DFT results

At the HSE level, N on O's site next to a vacancy of O in wurtzite ZnO [P63mc] (charge 0, spin 1/2, about Cs symmetry, nucleus: Zn with 3 O at 1.93 to 1.98 Å, 3.37 Å from the atom with the most spin) (remark: this charge is never the stable one) shows a ⁶⁷Zn quadrupolar coupling constant C_Q of 40.5 MHz, a nuclear quadrupole coupling asymmetry η of 0.34, a ∫(ρ↑ − ρ↓) dV over the atom's Voronoi cell of 0.136 electrons, an atomic s spin population ρ_s (PAW sphere) of 0.014 electrons, a p-orbital spin population in the atom's PAW sphere of 0.021 electrons and a N_d↑ − N_d↓ in the atom's PAW sphere of 0.005 electrons.